DFT results

Calculations on TiAg (space group #227) with PBEsol+SOC yield a net moment of 0.7 μB/atom.
Calculations on ZnPbH6 (space group R-3m) with TASK yield a theoretical band gap of 0.0 eV.
Calculations on Nb2Sn3SSe9 (space group P3m1) (+3% biaxial strain in the (0001) plane) with rev-vdW-DF2 yield a density of states within about 0.4 eV of the Fermi level of 0.364 states/eV per atom, an energy relative to the unstrained cell of 16.75 meV/atom and a mean in-plane stress, positive in tension of 3.562 GPa.
With r2SCAN+D3(BJ), we obtain for SbSeCl (space group #5) a theoretical band gap of 0.4 eV.
With DFT (PBEsol), we obtain for InAl5As4P2 (space group #156) (at 6 GPa) an onset of strong absorption (10 per μm) of 2.829 eV, a reflectance at 589 nm of 32.20 %, a refractive index at 589 nm of 3.624, an extinction coefficient at 589 nm of 0.019, a refractive index at 193 nm of 1.238 and an extinction coefficient at 193 nm of 2.772.
With HSE06+D3(BJ), we obtain for ordered In0.5Al0.5S0.25Te0.75 (space group #156) a theoretical band gap of 1.2 eV.
With r2SCAN meta-GGA, we obtain for monoclinic ScOF (+2% biaxial strain in the (001) plane, other dimensions held) (remark: doubtful) a hole mass (harmonic mean over directions) of 1.601 m_e and an energy relative to the unstrained cell of 9.340 meV/atom.
Calculations on Ni4Au3 (space group I4/mmm) (no spin) with r2SCAN meta-GGA yield a density of states within about 0.4 eV of the Fermi level of 1.342 states/eV per atom and an energy relative to the ferromagnetic start of 80.17 meV per Ni atom.
With AM05, we obtain for NbAuGa (space group #187) a volume of 16 Å³/atom.
With DFT (PBEsol), we obtain for Y2O2Te (space group #139) (-1% biaxial strain in the (110) plane) a volume of 18 Å³/atom.
With r2SCAN meta-GGA, we obtain for Sn4H8N2S2 (space group #15) (-2% biaxial strain in the (001) plane) a theoretical band gap of 1.7 eV.
Calculations on Sr2TeBr2 (space group R-3m) with r2SCAN+D3(BJ) yield a mean electron mass of 0.59 m_e.
Calculations on InNF (space group #12) with sX-LDA (remark: doubtful: it relaxed to a cell whose proportions differ from the given one's by over 8%) yield a mean electron mass of 0.52 m_e.
Calculations on CdSc2CSn (space group P4/mmm) with DFT (PBEsol) yield an elastic constant C33 of 176.7 GPa, an elastic constant C44 of 57.17 GPa, a Poisson's ratio (Hill average) of 0.234, a longitudinal speed of sound in a polycrystal of 5.540 km/s, a transverse speed of sound in a polycrystal of 3.264 km/s and an elastic Debye temperature of 409.3 K.
Calculations on Zr3VC3N (space group #160) with WC (remark: doubtful: it includes the strain energy of another functional's geometry) yield an energy of formation of -1.1 eV/atom.
With r2SCAN meta-GGA, we obtain for Sr2Cu3O5 (space group #65) (+2% biaxial strain in the (010) plane) a density of states within about 0.2 eV of the Fermi level of 0.316 states/eV per atom, an energy relative to the unstrained cell of 5.254 meV/atom and a mean in-plane stress, positive in tension of 3.152 GPa.
With r2SCAN meta-GGA, we obtain for ordered Cd0.6Hg0.4Te (space group #44) a lattice constant a of 4.648 Å, a lattice constant b of 23.20 Å, a lattice constant c of 6.562 Å, a density of 6.460 g/cm³ and a mean distance to the nearest neighbour of 2.841 Å.
Calculations on HfSe3 (space group #11) with DFT-LDA yield a density of states within about 0.2 eV of the Fermi level of 0.211 states/eV per atom.
Calculations on Ti6SnBi2 (space group P-62m) with DFT (PBEsol) yield an elastic constant C44 of 43.00 GPa, a Poisson's ratio (Hill average) of 0.377, a longitudinal speed of sound in a polycrystal of 4.380 km/s, a transverse speed of sound in a polycrystal of 1.947 km/s and an elastic Debye temperature of 243.8 K.
Calculations on MoCo3Si5 (space group #119) with r2SCAN meta-GGA yield an elastic constant C33 of 297.1 GPa, an elastic constant C44 of 97.71 GPa, a Poisson's ratio (Hill average) of 0.305, a longitudinal speed of sound in a polycrystal of 7.456 km/s, a transverse speed of sound in a polycrystal of 3.952 km/s and an elastic Debye temperature of 557.8 K.
With DFT (PBEsol), we obtain for Cd4Sn3S2Te5 (space group #8) a volume of 30 Å³/atom.
With HSE06 hybrid DFT, we obtain for ordered Cd0.6Zn0.4S0.2Te0.8 (space group #8) a theoretical band gap of 1.6 eV.
With HSE06 hybrid DFT, we obtain for FeCuO3 (space group #148) (remark: doubtful) a theoretical band gap of 0.3 eV.
With rVV10, we obtain for C6H4BrNO2 (space group #1) (at 2 GPa) a mean electron mass of 3.54 m_e.
Calculations on GdC2 (space group C2/c) with DFT (PBEsol) yield a volume of 14 Å³/atom.
With PET-MAD-S 1.6 (machine-learned potential), we obtain for AgHg2InSe4 (space group #42) a volume of 29 Å³/atom.
With PET-OMat-S (machine-learned potential), we obtain for MoCr4Mg (space group #216) a volume of 13 Å³/atom.
Calculations on Zn2CdS3 (space group #36) with DFT (PBEsol) yield a hole mass (harmonic mean over directions) of 0.394 m_e.
With r2SCAN+D3(BJ), we obtain for TiSe5 (space group #63) (+2.4% biaxial strain in the (010) plane) a volume of 25 Å³/atom.
Calculations on ordered Ta0.25Nb0.75N (space group #8) with MACE-MPA-0 (machine-learned potential) yield an energy of formation of -1.0 eV/atom.
Calculations on Pt4Zr4CN (space group #12) with PET-OMat-S (machine-learned potential) yield a lowest optical phonon at the zone centre (negative if imaginary) of -145.3 cm⁻¹.
With GAM, we obtain for IrCo6 (space group R-3m) (remark: doubtful: it includes the strain energy of another functional's geometry) an energy of formation of 0.1 eV/atom.